DFT results

Compound; Space group; Case; Functional; Remark; Result
ZnNb₄S₈; F4̄3m; -; r2SCAN; -; cell volume per atom 19.4 Å^3/atom
MgBeSi₂N₄; I4̄; hydrogen interstitial defect; r2SCAN; in a cell of 24 atoms; "binding energy of a single interstitial H atom -2.68 eV; ΔV on adding one H atom 5.5 Å^3"
Ag₂₀Bi₃PdF₃₂; I4̄2m; -; r2SCAN; the magnetic order is undecided; magnetic moment per atom 0.05 Bohr magnetons per atom
BiAlF₆; R3̄; -; r2SCAN; -; "shear modulus 19 GPa; Young's modulus of elasticity 53 GPa"
Mg9Zn2O10(OH)F; P21/m; (001) surface; band alignment (HSE06, as a correction to r2SCAN+rVV10); -; "barrier height min(Φe, Φh) from CdTe at the HSE06 level -0.28 eV; Ev(CdTe) − Ev (HSE06, lowest-energy facet) -0.28 eV; HSE06 conduction band offset relative to CdTe for the most stable surface 3.94 eV"
Rb₂Y₃BO₄N₂; R3̄m; -; r2SCAN; -; incompressibility 92 GPa
Pt3InSn5; C2/c; -; r2SCAN; -; incompressibility 106 GPa
KIn(SH)₄; I4̄; -; derived from HSE06, and from the study of self-trapping (r2SCAN+rVV10, with the carrier's self-interaction removed), with any spin-orbit correction; -; calculated bandgap with any SOC correction, minus the depth of the hole polaron level 2.39 eV
Ag₃TaTe₄; P4̄3m; -; r2SCAN; -; formation enthalpy -0.28 eV atom⁻¹
Cs₄MgCd₅Te₈; I222; -; HSE06; -; "calculated Eg^dir 2.64 eV; calculated band gap in the presence of spin-orbit coupling 2.38 eV"
Sr₃PbO₄; R3m; -; HSEsol; -; cell volume per atom 16.9 Å^3/atom
Zr₆Pd₂Zn; I4/mmm; (110) surface plane; r2SCAN; -; E_vac − EF 3.90 eV
Co₁₆Al₁₅B; P1̄; -; r2SCAN; -; "ρ 6.34 g cm⁻³; cohesive energy 4.71 eV atom⁻¹; DOS(EF) 0.204 per eV per atom"
TeSe₂; C2; -; HSE06; -; "calculated Eg^dir 1.25 eV; calculated band gap in the presence of spin-orbit coupling 1.09 eV"
ScTi₂Mo₂Tc₂; R3̄m; -; r2SCAN; -; "ρ 7.91 g cm⁻³; energy relative to competing phases 78 meV/atom; cohesive energy 5.59 eV atom⁻¹; DOS(EF) 0.79 per eV per atom"
Be₃GePN₅; C2; (311) surface plane; r2SCAN; may be polar; E_surf 2.77 J m-2
Sc₂Al₂Si₁₁C₁₁O₆; P3m1; -; DD-r2SCANH; -; calculated bandgap 3.03 eV
Zr₁₄NbAg₂Hg₂Sn; P4₂/m; (130) surface plane; r2SCAN+rVV10; -; E_surf 2.09 J m-2
Ti2Pt3B6; R-3m; no spin; r2SCAN; -; "ρ 11.16 g cm⁻³; cohesive energy 6.28 eV atom⁻¹; DOS(EF) 0.419 per eV per atom"
AgTi₃S₆; P3̄1m; -; r2SCAN; -; cell volume per atom 19.6 Å^3/atom
In₂Mo₄N₃; P6̄m2; neutral indium vacancy, In-rich; r2SCAN; -; E_form -0.28 eV
ScMo2N4; Pnnm; (100) surface; r2SCAN; -; E_surf 1.79 J m-2
LiBiO₃; R3̄; -; r2SCAN; -; incompressibility 68 GPa
BaH2S4; P21; -; rev-vdW-DF2; -; "ρ 3.08 g cm⁻³; energy relative to competing phases 19 meV/atom"
MnInCr₄Se₈; F4̄3m; -; r2SCAN; -; formation enthalpy -0.83 eV atom⁻¹
YHfN; R3̄m; -; r2SCAN; -; formation enthalpy -1.25 eV atom⁻¹
KGaTi₂O₆; Cmcm; (010) surface plane; DD-RSH-CAM, as a correction to r2SCAN+rVV10; -; "ionisation energy (DD-RSH-CAM) 6.45 eV; EA (DD-RSH-CAM) -0.30 eV"
RbBa₂Ni₅Ge₅; P4/nmm; -; r2SCAN+rVV10; -; magnetic moment per atom 0.00 Bohr magnetons per atom
Y3NTe3; P21/c; (110) surface; r2SCAN+rVV10; -; E_surf 0.77 J m-2
RbBa₂Hf₂TaO₉; Cmcm; -; r2SCAN; -; "area-averaged γ of the equilibrium crystal shape (ECS) 0.38 J m-2; Wulff area ratio A_{hkl}/A_total for the dominant form 74 %; flatness of the Wulff construction 5.89; elongation of the Wulff shape 1.04; degree of sphericity of the equilibrium crystal habit 0.56; formation energy of a 5 nm nanoparticle -3.287 eV atom⁻¹"
KMg₃AsTe₂; P6₃/mmc; -; r2SCAN; -; cell volume per atom 30.6 Å^3/atom
Zr6CuAu2; P-62m; (10-11) surface; r2SCAN; -; E_surf 1.66 J m-2